Calculated properties

compound	case	theory	shortest bond from adsorbate Al to surface H [Å]	largest change in Al-H bond length on adsorption [Å]	largest change in Al-C bond length on adsorption [Å]
AlHMe2 adsorbed on Si(111), with one H on each top Si atom	coverage 0.87 per nm², intact	r2SCAN+rVV10	1.92	0.013	0.010